Within DFT-r2SCAN, hexagonal Zr₃Ti₃Zn₂Si [P6̄2m] is found to have a D(E) averaged from about 0.2 eV below to about 0.2 eV above EF of 1.278 states/eV per atom.

tetragonal TaNi₆Cd [P4/mmm] (same cell size and shape as TaNi₆In) was studied in HISS, where its D(E) averaged from about 0.2 eV below to about 0.2 eV above EF equals 0.349 states/eV per atom.

Within MVS, monoclinic ordered ZnSe₀.₈Te₀.₂ [C2/m] is found to have a D(E) averaged from about 0.2 eV below to about 0.2 eV above EF of 0.075 states/eV per atom.

Mg2ZnO3 [I4/mmm] (+2.4% uniaxial strain along [110], other dimensions held) was studied in DFT-PBEsol, where its energy relative to the unstrained structure equals 4.043 meV atom⁻¹ and its uniaxial stress (tension positive) equals 5.798 GPa.

Within DFT-PBEsol, orthorhombic MoAl [Cmmm] is found to have a formation enthalpy of -0.1 eV atom⁻¹.

Within DFT-r2SCAN, monoclinic Ta₂VMnCo₂ [C2/m] (remark: doubtful) is found to have a lowest zone-center optical phonon frequency (negative if imaginary) of 116.1 cm⁻¹.

Within mBEEF, rhombohedral La₂Ge₂Se [R3̄m] (P = 4 GPa) is found to have a volume per atom of 24 Å^3/atom.

tetragonal ordered ZrTe₀.₂₅Se₀.₇₅ [I4mm] was studied in HSE06+D3(BJ), where its volume per atom equals 20 Å^3/atom.

Within rVV10, monoclinic ordered Sb₂Se₀.₅Te₂.₅ [C2/m] is found to have a volume per atom of 33 Å^3/atom.

Within SG4, Ag2SnF6 [P-31m] (on the lattice of Na2SnF6) (remark: without LO-TO splitting) is found to have a highest Γ-point phonon frequency of 565 cm⁻¹.

monoclinic Cd₂Hg₃SSeTe₃ [Cm] was studied in DFT-r2SCAN, where its density equals 6.858 g/cm^3, its mean distance to the closest neighbouring atom equals 2.690 angstrom, its cell parameter a equals 23.37 angstrom, its unit cell dimension b equals 4.496 angstrom, its unit cell dimension c equals 6.316 angstrom and its conventional-cell β equals 105.6 deg.

full-Heusler TiRu₂Sn was studied in HSEsol (remark: without LO-TO splitting), where its highest Γ-point phonon frequency equals 248 cm⁻¹.

AgBi3O6 [P2/m] was studied in DFT-PBEsol (remark: without LO-TO splitting), where its highest Γ-point phonon frequency equals 572 cm⁻¹.

trigonal CaScAu₂Ga₂ [P3̄m1] (P = 8 GPa) was studied in AM05, where its D(E) averaged from about 0.2 eV below to about 0.2 eV above EF equals 0.386 states/eV per atom.

Within MACE-MPA-0 (machine-learned potential), cubic SrCaAuBi [F4̄3m] is found to have a bulk modulus of 35 GPa.

Within HSE03, rhombohedral boron monophosphide [R3̄m] is found to have a calculated band gap of 1.3 eV. Experiment gives BP (zinc blende, F-43m) a band gap of 2.0 eV.

ScNbMoGa [P4mm] (-0.5% biaxial strain in the (110) plane) was studied in HISS, where its calculated band gap equals 0.0 eV.

Within DFT-PBEsol, tetragonal FePt₂In [P4/mmm] (remark: not the ground state) is found to have a formation enthalpy of -0.2 eV atom⁻¹.

Within MACE-MPA-0 (machine-learned potential), GaAlBN3 [Imm2] is found to have a lowest zone-center optical phonon frequency (negative if imaginary) of 192.0 cm⁻¹.

MoPt2 [Immm] (-3% uniaxial strain along [010]) was studied in PET-OMAD-S (machine-learned potential), where its energy relative to the unstrained structure equals 10.31 meV atom⁻¹ and its uniaxial stress (tension positive) equals -7.335 GPa.

Within DFT-HSE06, orthorhombic Mo₃B₄ [Immm] (same cell size and shape as Ta₃B₄) is found to have a D(E) averaged from about 0.2 eV below to about 0.2 eV above EF of 0.394 states/eV per atom.

Within HSEsol, monoclinic Sn₄PbGeSi₂ [Cm] ((001) in-plane biaxial strain of +3%) is found to have a volume per atom of 30 Å^3/atom.

Within vdW-DF3-opt1, tetragonal WPtAu [I4mm] is found to have a volume per atom of 16 Å^3/atom.

Within SCAN+rVV10, monoclinic Fe₆Co₄NiPd [C2/m] is found to have a magnetic moment of 2.2 μ_B/atom.